With HSE06, we obtain for a Fe substitutional in c-Si (total magnetic moment 3 μB for q = +1 and 4 μB for q = 0) (remark: the spin is unsure; the carrier changes its orbital on the way; from an extrapolated curve; such barriers missed their lab check, and real ones can be far lower) a classical hole trapping barrier from configuration-coordinate potential energy curves, defect charge 0 before capture of 0.01 eV.